Formula & System & Functional & Remark & Δ(2γ_int) per solute atom in the Rice-Wang model, solute in the as-cleaved position (negative = embrittling) [eV] & Change in ideal work of separation per area, solute remaining where cleavage leaves it [J/m²] \\
\hline
Ag at the Σ13 (431)[-111] symmetric tilt grain boundary in bcc Mo & one solute atom per 1.01 nm² & DFT-r2SCAN & only its sign was checked against measurements & -0.98 & -0.16 \\